DFT results

Al3In2GaTe3Se3, isolated sheet by DFT (LDA) (remark: doubtful: it includes the strain energy of another functional's geometry) => mixing energy relative to isostructural In5GaTe3Se3 and Al5GaTe3Se3 sheets -14.19 meV/atom